crystal & symmetry & system & method & remark & result \\
\hline
isolated system of one neutral tin atom and one neutral bismuth atom & - & lowest electronic state found, relative to the separated-atom limit & scalar-relativistic ωB97M-V & not checked against measurements & V(r = 0.4 Å) 8969.4 eV; V(r = 0.45 Å) 6306.0 eV; V(r = 0.5 Å) 4592.1 eV; V(r = 0.6 Å) 2597.4 eV; V(r = 0.7 Å) 1515.2 eV; V(r = 0.8 Å) 919.0 eV \\
amorphous oxide with a metal composition of In:Ga:Zn = 1:1:2 & - & Zn atom (neighbours O at 1.94, 1.98 and 2.12 Å; H at 1.66 Å; nearest metal Zn at 2.89 Å; 1.66 Å from the defect) at an O vacancy holding one H (charge +1; as H on metal; the missing O was bonded to 1 Ga and 2 Zn; nearest metals Zn at 1.7 Å, Zn at 1.8 Å, Ga at 2.6 Å, Zn at 3.1 Å and Ga at 3.2 Å) & r2SCAN & such values missed their lab check; a learned potential made the glass & ⁶⁷Zn quadrupole coupling C_Q (eQV_zz/h) 19.5 MHz; EFG asymmetry parameter η 0.66 \\
gas-phase reaction Zr(SiCl3)Cl3 → ZrCl3 + SiCl3 & - & - & a collision-limit estimate on CCSD(T)//PBE0-D3(BJ) & not checked against measurements & log10 of an upper bound on the high-pressure rate constant in s⁻¹ at 200 °C -7.2; log10 of an upper bound on the high-pressure rate constant in s⁻¹ at 300 °C -2.5; log10 of an upper bound on the high-pressure rate constant in s⁻¹ at 400 °C 0.7 \\
the gas-phase dissociative electron attachment e⁻ + Zr(OMe)3 → Zr(OMe)2 + OCH3⁻ & - & - & B2GP-PLYP-D3(BJ)//ωB97X-D3(BJ) & not checked against measurements; a ground state's spin is unsure & 0 K thermochemical threshold energy 3.77 eV \\
bare W(110) & - & surface W atom (bonded to 10 W, and to Cl of the adsorbate; level with the adsorbate-free surface's top heavy atom; one of 9 alike) beside the adsorbed product of the step MoCl5 → MoCl4* + Cl*, coverage 0.88 per nm² & PBEsol ΔSCF on r²SCAN+rVV10 geometries & its lab check passed, but had no case like this; the product may have lower forms & E$_{B}$(W 4f7/2) (E$_{F}$ = 0, calibrated to one experimental line) 31.22 eV; E$_{B}$(W 4f7/2) − E$_{B}$(substrate W 4f7/2) -0.17 eV \\
gas-phase reaction Ta(tBu)F4 → TaHF4 + Me2C=CH2 & - & - & CCSD(T)//PBE0-D3(BJ) & not checked against measurements & ΔH$_{rxn}$ at 298 K 118.5 kJ mol⁻¹ \\
monoclinic HfO2 & P21/c & interstitial O, charge -1, spin 1/2, about C1 symmetry, nucleus: Hf with 8 O at 2.05 to 2.37 Å, 2.35 Å from the atom with the most spin & HSE06 & this charge is never the stable one & N↑ − N↓ in the atom's Voronoi cell -0.004 electrons; d contribution to the site's PAW-sphere spin magnetisation -0.004 electrons \\
elementary step SiHI* → SiH* + I* on Si-terminated MoSi$_{2}$(10$\bar{1}$1) (hexagonal phase) & - & - & optB88-vdW//rev-vdW-DF2 & not checked against measurements; the surface itself rearranges & ΔE$_{rxn}$ (species adsorbed separately) -0.50 eV \\